- Re diffusion along the Σ3 (111)[1-10] symmetric tilt grain boundary in bcc Mo: r2SCAN (remark: this method missed its lab check) energy penalty for substitutional occupancy by Re relative to its most stable state there 0.00 eV, energy difference between the substitutional Re–vacancy pair on Mo sites and the most stable state of Re there 0.93 eV, ΔE of the Re interstitial or interstitialcy vs. the most stable Re configuration there 1.06 eV